Calculated properties

crystal & space group & system & method & remark & substitutional energy [eV] \\
\hline
ZrSn4S4Se6 & P3m1 & Sb substituting for Se (site 4 of 6), 1 in 18 & LDA & doubtful: it includes the strain energy of another functional's geometry & 1.54 \\